DFT-r2SCAN predicts that NbGeSb (P4/nmm) has a mean Bader basin volume (Nb) of 15.2 Å³, a mean Bader basin volume (Ge) of 17.8 Å³ and a mean Bader basin volume (Sb) of 24.4 Å³.
DFT-r2SCAN gives In3AgZr12 (P4/mmm) a permittivity at 633 nm (ε1) of -6.1 and a permittivity at 633 nm (ε2) of 19.
r2SCAN+U predicts that CuCr2WO8 (Cmmm) has a resistivity times mean free path along worst axis of 241 ×10⁻¹⁶ Ω m² and a spin polarisation of current of 100 %.
DFT-r2SCAN predicts that BiY3S6 (P21/m) has a nearest neighbours (Y–S) of 2.67 Å and a nearest neighbours (Bi–S) of 2.77 Å.
DFT-r2SCAN gives quaternary Heusler SnNiCoMn a volume of 13.8 Å³ per atom.
r2SCAN+U+rVV10 shifted to the HSE06 gap predicts that CoHgTlCl5 (C2/c) has a refractive index at 589 nm (perpendicular to the bc plane) of 1.99, a refractive index at 589 nm (along b) of 2.04 and a refractive index at 589 nm (along c) of 2.06.
r2SCAN+rVV10 gives La5KC2Cl10 (P21/c) an electrons per atom (filled shells, Cl 3p) of 5.5 and a band centre from the valence band top (filled shells, Cl 3p) of -4.43 eV.
DFT-r2SCAN predicts that NbAgS4 (P1) has an elastic constant (C24) of 1.7 GPa, an elastic constant (C25) of -8.9 GPa, an elastic constant (C26) of -10.9 GPa, an elastic constant (C34) of -4.9 GPa, an elastic constant (C35) of -12.5 GPa and an elastic constant (C36) of -1.9 GPa.
DFT-r2SCAN gives ZnZr8C4 (I4/m) an interband ε2 (3 eV) of 11 and an interband ε2 (5 eV) of 9.9.
DFT-r2SCAN predicts that VO(AsO4) (P21/c) has a mean electron mass of 14.00 electron masses.
DFT-r2SCAN predicts that Au2Pd5Ni2 (P-1) has a resistivity times mean free path along worst axis of 13.7 ×10⁻¹⁶ Ω m² and a spin polarisation of current of 51 %.
r2SCAN+rVV10 gives Ba2TeSe5 (Cm) a bulk over shear modulus of 1.63, a longitudinal sound speed of 3.36 km/s, a transverse sound speed of 1.95 km/s, a mean sound speed of 2.17 km/s, a Debye temperature of 206 K and a minimum lattice thermal conductivity of 0.41 W/(m K).